## underdense amorphous InGaZnO4 of density 5.24 g/cm³, Zn atom (bonded to 4 O; 2.98 Å from the defect) at an O vacancy holding one H (charge +1; as H on metal; the missing O was bonded to 1 In, 1 Ga and 1 Zn; nearest metals Zn at 1.8 Å, In at 2.0 Å, Ga at 2.8 Å, Zn at 3.0 Å and Zn at 3.3 Å)
DFT (r2SCAN) results
remark: not checked against measurements; a learned potential made the glass; the structure isn't a minimum in HSE06; without the cell's charged background, about 0.2 eV higher per unit of positive charge; with the core hole its sign may differ
Zn 1s BE shift (initial state only) vs. mean Zn BE of the defect-free film: 0.25 eV
Zn 1s BE shift (initial state only, same atom, defective minus pristine): -0.01 eV